Computed values

LuAlH₆ (R3̄m, No. 166) (at 6 GPa) was studied in HSE06+BSE, where its refractive index at 589 nm including excitonic effects equals 2.787.

Within HSE06+BSE, Mg2SnO4 (Cmc21) is found to have a refractive index at 589 nm including excitonic effects of 1.966.

Within HSE06+BSE, AlN (F4̄3m, No. 216) (+4.5% shear strain between [110] and [001]) is found to have a refractive index at 589 nm including excitonic effects of 2.275. As measured, unstrained AlN (wurtzite, P63mc) has a refractive index of 2.15 (300 K, infrared).

PbZrO3 (P21/m) (+2.4% uniaxial strain along [010]) was studied in HSE06+BSE, where its refractive index at 589 nm including excitonic effects equals 2.632. In the lab, unstrained PbZrO3 (Pbam) shows a refractive index of 2.2 (at 589 nm, greatest principal value).

H₄PbNCl₃ (R3, No. 146) was studied in HSE06+BSE, where its refractive index at 589 nm including excitonic effects equals 2.231.

Within HSE06+BSE, davemaoite (CaSiO₃) (Pm3̄m, No. 221) (-1.5% biaxial strain in the (001) plane) is found to have a refractive index at 589 nm including excitonic effects of 1.943. Measurements on unstrained CaSiO3 (wollastonite, P-1) find a refractive index of 1.632 (at 589 nm, single listed value).

Within HSE06+BSE, MgTe (F4̄3m, No. 216) is found to have a refractive index at 589 nm including excitonic effects of 2.747.

Within G0W0+BSE, GaSiO₃ (P3̄1m, No. 162) (+0.75% shear strain between [1-100] and [0001]) is found to have a refractive index at 589 nm including excitonic effects of 1.825.

orthorhombic BaTiO₃ was studied in HSE06+BSE, where its refractive index at 589 nm including excitonic effects equals 2.451. Experiment gives BaTiO3 (Amm2) a refractive index of 2.395 (orthorhombic, at 589 nm, least principal value).

Within HSE06+BSE, LiLa₂AgO₂S₂ (P4̄m2, No. 115) is found to have a refractive index at 589 nm including excitonic effects of 2.508.

Within HSE06+BSE, LaZnNb₂O₇Cl (P4/mmm, No. 123) is found to have a refractive index at 589 nm including excitonic effects of 2.199.

Within G0W0+BSE, CsCl-type CsBr (-1.6% biaxial strain in the (110) plane) is found to have a refractive index at 589 nm including excitonic effects of 1.778. Measurements on unstrained CsBr (Pm-3m) find a refractive index of 1.66.